Simulation summary

NbSe4 (P-1) by r2SCAN+rVV10 => modulus of rigidity 13 GPa, modulus of elasticity in tension 32 GPa
Zr4Cu3 (I4/mmm) by r²SCAN => modulus of rigidity 46 GPa, modulus of elasticity in tension 123 GPa
Ca3SnSe4 (R-3m) by r2SCAN+rVV10 => modulus of rigidity 34 GPa, modulus of elasticity in tension 85 GPa
ZrMnPt6 (Fm-3m) by r²SCAN => modulus of rigidity 93 GPa, modulus of elasticity in tension 247 GPa